{"compound": "the reactant complex of the gas-phase protolysis Ti(NH2)F3 + NH3 → Ti(NH2)2F2 + HF", "system": "singlet", "method": "ωB97M-V//ωB97X-D3(BJ)", "remark": "not checked against measurements", "enthalpy at 298 K with respect to the infinitely separated reactants [kJ mol⁻¹]": -63.7}
{"compound": "MoO₂Cl₂·CH₃C(O)OH reactant complex preceding gas-phase protolysis to MoO₂(CH₃C(O)O)Cl + HCl", "system": "spin multiplicity 1", "method": "r²SCAN-D4//ωB97X-D3(BJ)", "remark": "not checked against measurements", "enthalpy at 298 K with respect to the infinitely separated reactants [kJ mol⁻¹]": -42.4}
{"compound": "ReCl₅···CH₃CH(CH₃)OH reactant complex on the gas-phase protonolysis pathway to Re(CH₃CH(CH₃)O)Cl₄ + HCl", "system": "in the S = 1 spin state", "method": "r²SCAN-D4//ωB97X-D3(BJ) (ωB97X-V for some structures)", "remark": "not checked against measurements; strong spin-orbit coupling is left out", "enthalpy at 298 K with respect to the infinitely separated reactants [kJ mol⁻¹]": -82.0}
{"compound": "reactant complex of the gas-phase abstraction Al(CH3CH(CH3)O)(CH3)2 + Br → Al(CH3CH(CH2)O)(CH3)2 + HBr", "system": "spin-1/2 state", "method": "PW6B95-D3(BJ)//ωB97X-D3(BJ)", "remark": "not checked against measurements", "enthalpy at 298 K with respect to the infinitely separated reactants [kJ mol⁻¹]": -130.1}
{"compound": "the reactant complex of the gas-phase ligand exchange MoF5 + SiH2I2 → MoF4I + SiH2FI", "system": "doublet", "method": "ωB97M-V//ωB97X-D3(BJ)", "remark": "not checked against measurements", "enthalpy at 298 K with respect to the infinitely separated reactants [kJ mol⁻¹]": -32.7}
{"compound": "the product complex of the gas-phase abstraction Ru(C6H6)(chd) + O → Ru(cyclo[CH2CHCHCHCHCH])(C6H6) + OH", "system": "triplet; chd: 1,3-cyclohexadiene", "method": "PW6B95-D3(BJ)//ωB97X-D3(BJ)", "remark": "not checked against measurements", "enthalpy at 298 K with respect to the infinitely separated reactants [kJ mol⁻¹]": -256.2}
{"compound": "intermediate of the gas-phase reaction Hf(CH3)2Cp2 + SiCl(OSiH3)3 → Hf(CH3)2CpCl + Si(OSiH3)3(cyclo[CHCHCHCHCH])", "system": "singlet, whose only reacting bonds are the old Hf-C and the new Si-C; second reactant: a molecular model of a chloride; surface modeled: silica", "method": "ωB97M-V//ωB97X-D3(BJ)", "remark": "not checked against measurements", "enthalpy at 298 K with respect to the infinitely separated reactants [kJ mol⁻¹]": 127.6}
{"compound": "the product complex of the gas-phase protolysis RuOF4 + HN(CH3)2 → RuO(N(CH3)2)F3 + HF", "system": "singlet", "method": "ωB97M-V//ωB97X-D3(BJ)", "remark": "not checked against measurements", "enthalpy at 298 K with respect to the infinitely separated reactants [kJ mol⁻¹]": -132.8}
{"compound": "intermediate in the gas-phase ligand-exchange reaction WH₂Cl₄ + BH₃ → WH₃Cl₃ + BH₂Cl", "system": "S = 0, new bonds formed and old bonds not yet broken", "method": "ωB97M-V//ωB97X-D3(BJ)", "remark": "not checked against measurements", "enthalpy at 298 K with respect to the infinitely separated reactants [kJ mol⁻¹]": -121.2}
{"compound": "product complex of the gas-phase abstraction Ir(MeCp)(chd) + O → Ir(cyclo[CH2CHCHCHCHCH])(MeCp) + OH", "system": "triplet; chd: 1,3-cyclohexadiene", "method": "ωB97M-V//ωB97X-D3(BJ)", "remark": "not checked against measurements", "enthalpy at 298 K with respect to the infinitely separated reactants [kJ mol⁻¹]": -230.8}
{"compound": "the reactant complex of the gas-phase ligand exchange GeCl2(CH3)2 + Al(CH3)3 → GeCl(CH3)3 + Al(CH3)2Cl", "system": "singlet", "method": "PW6B95-D3(BJ)//ωB97X-D3(BJ)", "remark": "not checked against measurements", "enthalpy at 298 K with respect to the infinitely separated reactants [kJ mol⁻¹]": -38.7}
{"compound": "product complex (PC) for Ta(CH₃O)₄(OH) + H₂O → Ta(CH₃O)₃(OH)₂ + CH₃OH (protolysis, gas phase)", "system": "spin multiplicity 1", "method": "ωB97M-V//ωB97X-D3(BJ)", "remark": "not checked against measurements", "enthalpy at 298 K with respect to the infinitely separated reactants [kJ mol⁻¹]": -47.0}
{"compound": "reactant complex of the gas-phase abstraction Rh(EtCp)(CO)2 + OH → Rh(cyclo[C(CHCH3)CHCHCHCH])(CO)2 + H2O", "system": "spin-1/2 state", "method": "ωB97M-V//ωB97X-D3(BJ)", "remark": "not checked against measurements", "enthalpy at 298 K with respect to the infinitely separated reactants [kJ mol⁻¹]": -74.6}
{"compound": "InCl₃···(CH₃)₂NNH₂ reactant complex on the gas-phase protonolysis pathway to In(CH₃N(CH₃)NH)Cl₂ + HCl", "system": "spin multiplicity 1", "method": "ωB97M-V//ωB97X-D3(BJ)", "remark": "not checked against measurements", "enthalpy at 298 K with respect to the infinitely separated reactants [kJ mol⁻¹]": -144.8}
{"compound": "reactant complex of the gas-phase abstraction Rh(EtCp)(chd) + OH → Rh(cyclo[CH2CHCHCHCHCH])(EtCp) + H2O", "system": "doublet; chd: 1,3-cyclohexadiene", "method": "ωB97M-V//ωB97X-D3(BJ)", "remark": "not checked against measurements", "enthalpy at 298 K with respect to the infinitely separated reactants [kJ mol⁻¹]": -133.9}
{"compound": "reactant complex for gas-phase abstraction from WOCl₄ by GeH₃ to give WOCl₃ and GeH₃Cl", "system": "spin-1/2 state", "method": "PBE0-D3(BJ)//ωB97X-D3(BJ)", "remark": "not checked against measurements; strong spin-orbit coupling is left out", "enthalpy at 298 K with respect to the infinitely separated reactants [kJ mol⁻¹]": -30.0}